First-principles data

- HfIrSn (P-62m), compare: structure: LDA against the same structure E − E_ref (LDA, ref: lower-energy structure in the trial report) -10 meV atom⁻¹
- orthorhombic GeSbTi (Pnma, orthorhombic), compare: structure: LDA against the same structure E − E_ref (LDA, ref: lower-energy structure in the trial report) 46 meV atom⁻¹
- PtGa (P213), compare: structure: LDA against the same structure E − E_ref (LDA, ref: lower-energy structure in the trial report) -14 meV atom⁻¹
- delta-HfN, compare: structure: LDA against the same structure E − E_ref (LDA, ref: lower-energy structure in the trial report) 16 meV atom⁻¹
- orthorhombic MoNaO₆P (Fddd, orthorhombic), compare: structure: LDA against the same structure E − E_ref (LDA, ref: lower-energy structure in the trial report) 36 meV atom⁻¹